First-principles data

Task: estimate the PBEsol on HSE06 geometries result for Sn on Al's site in alpha-Al2O3 [R-3c] (charge 0, spin 1/2, about C3 symmetry, nucleus: Al with 6 O at 1.85 to 1.97 Å, 3.67 Å from the atom with the most spin, mean of 3 alike) (remark: this charge is never the stable one).
Answer: e²qQ/h of ²⁷Al 2.17 MHz and integrated spin magnetization in the atom's Voronoi volume 0.001 electrons

Task: estimate the DD-PBE0 on HSE06 geometries result for carbon in an interstitial position in wurtzite AlN (charge +1, spin 1/2, about Cs symmetry, nucleus: Al with 4 N at 1.85 to 1.91 Å, 1.91 Å from the atom with the most spin).
Answer: e²qQ/h of ²⁷Al 16.8 MHz and integrated spin magnetization in the atom's Voronoi volume 0.010 electrons

Task: estimate the PBEsol on HSE06 geometries result for a carbon-for-silicon substitution adjacent to an aluminum-for-silicon substitution in α-quartz SiO$_2$ (charge 0, spin 1/2, about C1 symmetry, nucleus: Al with 4 O at 1.70 to 1.84 Å, part of the defect, 3.62 Å from the atom with the most spin).
Answer: e²qQ/h of ²⁷Al 12.7 MHz and integrated spin magnetization in the atom's Voronoi volume 0.000 electrons

Task: estimate the DD-PBE0 on HSE06 geometries result for a lattice vacancy adjacent to substitutional aluminum in c-Si (charge 0, spin 1/2, about C2h symmetry, nucleus: Al with 6 Si at 2.75 to 2.80 Å, part of the defect, 2.75 Å from the atom with the most spin) (remark: sensitive to the k-mesh).
Answer: e²qQ/h of ²⁷Al 1.98 MHz and integrated spin magnetization in the atom's Voronoi volume 0.020 electrons